[PBEsol] monoclinic Hg1 Pb2 Se6 Sn3 (space group C2/m), uniaxially strained by -3% along [010], zero transverse strain: E(ε) − E(0) = 4.741 meV atom⁻¹, uniaxial stress (tension positive) = -1.960 GPa
[PET-OMat-S (machine-learned potential)] ScCa2BiO6 (space group R3), +1.12% shear strain between [0001] and [11-20]: E(ε) − E(0) = 0.347 meV atom⁻¹, shear stress = 0.724 GPa
[AM05] monoclinic Ag1 K1 O2 (space group C2/c), +1.5% equibiaxial strain in (001), other strain components zero: E(ε) − E(0) = 1.513 meV atom⁻¹, avg. in-plane stress (+ = tension) = 0.780 GPa
[PBEsol] LaYO4 (space group P1), +1.5% biaxial strain in the (010) plane: E(ε) − E(0) = 3.527 meV atom⁻¹, avg. in-plane stress (+ = tension) = 2.664 GPa
[PBEsol] orthorhombic CsPbBr3 (space group Pnma), under uniaxial strain of -2.4% in the [100] direction: E(ε) − E(0) = 0.860 meV atom⁻¹, uniaxial stress (tension positive) = -0.320 GPa
[r2SCAN+D3(BJ)-ATM] MgCd4Se5 (space group R3m), +1.2% biaxial strain in the (0001) plane: E(ε) − E(0) = 2.173 meV atom⁻¹, avg. in-plane stress (+ = tension) = 1.029 GPa
[optB88-vdW] tetragonal Au1 Pt5 (space group P4/mmm), -1.2% (001) biaxial strain (remark: doubtful): E(ε) − E(0) = 2.529 meV atom⁻¹
[BLYP] Cu2ScAlSe4 (space group I-42m), +1.5% biaxial strain in the (001) plane: E(ε) − E(0) = 2.307 meV atom⁻¹, avg. in-plane stress (+ = tension) = 1.006 GPa
[PBEsol] orthorhombic Mg1 Te2 Zn1 (space group Pmc21), -2.4% (100) biaxial strain: E(ε) − E(0) = 7.698 meV atom⁻¹, avg. in-plane stress (+ = tension) = -1.629 GPa
[rVV10] monoclinic Hg2 S1 Se3 Te2 (space group Cm), +1.5% (001) biaxial strain: E(ε) − E(0) = 3.436 meV atom⁻¹, avg. in-plane stress (+ = tension) = 1.264 GPa
[PBEsol] tetragonal Mg1 O2 Zn1 (space group I41/amd), -0.75% (001) biaxial strain: E(ε) − E(0) = 1.154 meV atom⁻¹, avg. in-plane stress (+ = tension) = -2.106 GPa
[MACE-MPA-0 (machine-learned potential)] AlB2-type ZrB2, shear strain of +2.25% between the [11-20] and [1-100] directions: E(ε) − E(0) = 3.865 meV atom⁻¹, shear stress = 5.272 GPa
[r2SCAN+D3(BJ)] rhombohedral In1 S1 (space group R3m), -3.6% (0001) biaxial strain: E(ε) − E(0) = 23.81 meV atom⁻¹, avg. in-plane stress (+ = tension) = -4.184 GPa
[HSE06] rhombohedral Hf2 N2 Ti1 (space group R-3m), shear strain of +2.25% between the [0001] and [1-100] directions: E(ε) − E(0) = 2.846 meV atom⁻¹, shear stress = 3.079 GPa
[MACE-MPA-0 (machine-learned potential)] stannite Cu2ZnGeSe4, -2% (001) biaxial strain: E(ε) − E(0) = 3.741 meV atom⁻¹, avg. in-plane stress (+ = tension) = -1.335 GPa
[GFN1-xTB (tight binding)] GaAl2P2As (space group I-4m2), +3% biaxial strain in the (001) plane: E(ε) − E(0) = 10.77 meV atom⁻¹, avg. in-plane stress (+ = tension) = 2.496 GPa
[HSE06] monoclinic Ag2 As1 Bi1 O6 (space group C2), uniaxially strained by +2.4% along [100], zero transverse strain: E(ε) − E(0) = 5.456 meV atom⁻¹, uniaxial stress (tension positive) = 5.201 GPa
[MACE-MPA-0 (machine-learned potential)] Ca2SnF8 (space group C2/m), +1.5% shear strain between [010] and [001]: E(ε) − E(0) = 0.160 meV atom⁻¹, shear stress = 0.232 GPa
[GFN1-xTB (tight binding)] In4AlP4Sb (space group Imm2), -0.75% uniaxial strain along [010]: E(ε) − E(0) = 0.282 meV atom⁻¹, uniaxial stress (tension positive) = -0.468 GPa
[r2SCAN] In3AlAs2Sb2 (space group Pmm2), +3% uniaxial strain along [010], other dimensions held: E(ε) − E(0) = 7.840 meV atom⁻¹, uniaxial stress (tension positive) = 2.622 GPa
[MACE-MPA-0 (machine-learned potential)] TaPd2 (space group Cmcm), +0.8% biaxial strain in the (001) plane (remark: doubtful): E(ε) − E(0) = 2.874 meV atom⁻¹, avg. in-plane stress (+ = tension) = 3.512 GPa
[WC] tetragonal Fe2 Hf3 Ni1 (space group P4/mmm), uniaxially strained by +3% along [100], zero transverse strain (remark: doubtful): E(ε) − E(0) = 12.56 meV atom⁻¹
[LDA] HfZrPtS6 (space group P3m1), +2.25% biaxial strain in the (0001) plane, other dimensions held: E(ε) − E(0) = 12.48 meV atom⁻¹, avg. in-plane stress (+ = tension) = 4.354 GPa
[EAM (force field)] MoSi2-type Ti2Pd (space group I4/mmm), uniaxially strained by -2.25% along [100], zero transverse strain: E(ε) − E(0) = 4.092 meV atom⁻¹, uniaxial stress (tension positive) = -3.467 GPa